Computed values

compound & space group & theory & result \\
\hline
C$_2$H$_4$O$_2$Se$_2$ & P2$_1$, no. 4 & r²SCAN+D4 & calculated smallest valence-to-conduction band separation at the same k-point 2.94 eV \\
Ti3TaC4 & Pm-3m & r2SCAN & magnetization M 0.00 Bohr magnetons per atom \\